compound & symmetry & case & theory & remark & σ$_{true}$ at first loss of stability (by phonon softening) [GPa] & relative elongation ΔL/L$_{0}$ at the first loss of stability [%] \\
\hline
Ru & Fm$\bar{3}$m & uniaxial strain ⊥ (110), zero transverse strain & r²SCAN & not checked against measurements; run without spin, though a magnetic state lies lower at the highest stress; approximate; only a few wavevectors were tested & 22.5 & 4.4 \\